Computed values

Crystal	System	Theory	Remark	Result
AgGaTe₂(103) with a Cu₂MgSiS₄(010) overlayer	-	r²SCAN+rVV10	-	interface separation energy 0.26 J/m2; shortest film–substrate distance 2.55 Å; interfacial dipole 0.00 eV
crystalline HfNbC₂ gate electrode on amorphous ZrO₂, with 7 O/nm² at the interface	-	r²SCAN with HSE06 band edges	a learned potential made the glass; doubtful	φBp 4.188 eV
Sn-terminated CaSnO₃(010)–Sn(100) interface	-	r²SCAN+rVV10	this method failed a lab check: a work of adhesion's change between two substrates	work of interfacial separation per unit area 1.06 J/m2; metal–substrate work of adhesion Wa (not exceeding 2σ_metal) 1.06 J/m2; contact angle 39 deg
P42/nmc ZrO2(100) on Pnna SnWO4(010)	-	r²SCAN+rVV10	-	interface separation energy 0.92 J/m2; shortest film–substrate distance 2.05 Å; interfacial dipole -0.95 eV
crystalline Os on amorphous HfO2 with 4.5 O/nm² between them	-	r2SCAN meta-GGA	a learned potential made the glass	electrode work function (WF) after interface cleavage 5.835 eV; work of separation with slabs frozen at the interface geometry 1.558 J/m2
NbB(010)–CuPd(110) interface	-	r²SCAN+rVV10	-	work of interfacial separation per unit area 4.23 J/m2; metal–substrate work of adhesion Wa (not exceeding 2σ_metal) 3.90 J/m2; contact angle 0 deg; interlayer distance at the interface 2.21 Å
RuAs₂(010) with a Ba₂MgWO₆(100) overlayer	-	r²SCAN+rVV10	-	interface separation energy 0.90 J/m2; shortest film–substrate distance 2.30 Å; interfacial dipole -2.16 eV
amorphous Al₀.₅Ga₀.₅O₁.₀₉N₀.₂₇ on top of 4H-SiC	-	r²SCAN with hybrid band edges	a learned potential made the glass; this method failed a lab check: barrier for electrons	conduction-edge offset (insulator minus the semiconductor) -0.413 eV
ScNi₂ contact to H-terminated diamond(111)	-	r2SCAN meta-GGA	-	interface energy E_int 0.88 J/m2
W₃Nb gate electrode on amorphous SiO₂	-	r2SCAN meta-GGA	a learned potential made the glass	EWF 4.180 eV; electrode work function (WF) after interface cleavage 3.885 eV
AgTaO₃/BaSnO₃ heterostructure, coherently strained to (001)-oriented NdScO₃	-	a dielectric-dependent hybrid with spin–orbit coupling	this method failed a lab check: barrier for electrons	conduction band step from the first layer to the second layer -0.633 eV
InGaSb₂(001) [zincblende (100)] grown on AlSb(100), lattice match 2	-	HSE06 hybrid DFT	not checked against measurements	valence band step from the substrate to the film 0.56 eV; conduction band step from the substrate to the film -0.88 eV
C2/c Ta6S(100) on Pca21 ZrO2(110)	-	r²SCAN+rVV10	-	shortest film–substrate distance 2.07 Å; interfacial dipole 1.26 eV
YF₃(101) with an AlB2-type YSi₂(112̄0) overlayer	-	r²SCAN+rVV10	this method failed a lab check: work of separation	interface separation energy 0.63 J/m2
AuPb₂ contact to AlSb(110)	-	r²SCAN with HSE06 band edges	this method failed its lab check	φBn 1.12 eV; φBp 0.45 eV
Pd impurity at the Co site of the CoSi₂(001)/Si₀.₅Ge₀.₅(001) heterointerface	1.62×10¹⁴/cm²	r2SCAN meta-GGA	the contact is strongly strained; an idealized interface; this method failed its lab check	segregation energy from bulk CoSi₂ 0.22 eV
I4/mmm Pt2Si(112) on P-4m2 InGaP2(112) [zincblende (110)]	-	r²SCAN+rVV10 with HSE06 band edges	this method failed a lab check: a barrier's change between two metals on one substrate	φBn 0.81 eV; φBp 0.97 eV
VIr₃ contact to InGaAs₂(110)	-	r2SCAN meta-GGA	-	interface energy E_int 1.23 J/m2
Sn substituting for Ge at the Al(001)/Ge(001) interface	1.55×10¹⁴/cm²	HSE06 hybrid DFT	an idealized interface; the same calculation in r2SCAN failed its lab check	segregation energy from bulk Ge -0.18 eV; dopant-induced shift of the electron Schottky barrier -0.01 eV
AlGaAs (56.25% Al)/AlGaAs (25% Al) heterostructure, coherently strained to (001)-oriented GaAs	-	HSE06 with spin–orbit coupling	-	conduction band step from the first layer to the second layer -0.150 eV; valence band step from the second layer to the first layer -0.183 eV; calculated energy gap of the first layer 1.956 eV; calculated energy gap of the second layer 1.623 eV
K₂PtS₂(011) with a TaRu(101) overlayer	-	r²SCAN+rVV10	this method failed a lab check: work of separation	interface separation energy 0.95 J/m2
NbB₂ contact to GaN(0001̄)	-	r²SCAN with HSE06 band edges	this method failed its lab check	φBn 1.00 eV; φBp 2.15 eV
NiSi(001)/Si(001) interface with Bi substituted for Si	1.12×10¹⁴/cm²	r2SCAN meta-GGA	the contact is strongly strained; the reference site may not be converged; a lone dopant may differ; an idealized interface; this method failed its lab check	segregation energy from bulk Si -1.43 eV; segregation energy from bulk NiSi -2.34 eV; site energy inside NiSi with respect to that inside Si 0.91 eV
crystalline Ni₃Tc gate electrode on amorphous HfO₂, with 4.5 O/nm² at the interface	-	r²SCAN with HSE06 band edges	a learned potential made the glass; doubtful	φBp 2.946 eV
VSb₂ contact to β-Ga₂O₃(100)	-	r²SCAN with HSE06 band edges	this method failed its lab check	φBn 0.98 eV; φBp 3.20 eV
Cmcm SrSn(010) on Pnma AlO2H(100)	-	r²SCAN+rVV10	this method failed a lab check: work of separation	interface separation energy 0.66 J/m2
CoP contact to AlGaN₂(101̄0)	-	r²SCAN with HSE06 band edges	this method failed its lab check	φBn 1.07 eV; φBp 3.12 eV
crystalline HfTiC₂ gate electrode on amorphous HfSiO₄, with 2 O/nm² at the interface	-	r2SCAN meta-GGA	a learned potential made the glass; this method failed its lab check	EWF 3.848 eV
crystalline Ni₃Al gate electrode on amorphous ZrO₂	-	r2SCAN meta-GGA	a learned potential made the glass; this method failed its lab check	EWF 4.205 eV
AlAs(110) with a LaZn₅(101̄0) overlayer	-	r²SCAN+rVV10 with HSE06 band edges	this method failed a lab check: a barrier's change between two metals on one substrate	φBn 0.64 eV; φBp 1.34 eV
NaN₃(011̄2) with an In(101) overlayer	-	r²SCAN+rVV10	this method failed a lab check: work of separation	interface separation energy 0.26 J/m2
interfacial Pt_Ni in NiSi₂(110)/Si(110)	1.59×10¹⁴/cm²	r2SCAN meta-GGA	another sort of site lies lower; an idealized interface; this method failed its lab check	energy with respect to the main interfacial site when replacing Si in the silicon interior 1.81 eV; energy with respect to the main interfacial site when replacing Si in the first atomic layer of silicon -0.12 eV; site energy w.r.t. the main interface site (substituting for Ni, 1st NiSi₂ atomic layer) 0.00 eV; energy for Ni-site substitution in the second NiSi₂ atomic layer with respect to the main interfacial site 0.39 eV; E(Ni site, bulk NiSi₂) − E(main interface site) 0.36 eV; E(Si site, bulk NiSi₂) − E(main interface site) 0.23 eV